DFT (r2SCAN) predicts that VGaMgS₃Se [Cm] has a mean interatomic distance between vanadium and its 4 nearest neighbouring atoms of 2.337 Å.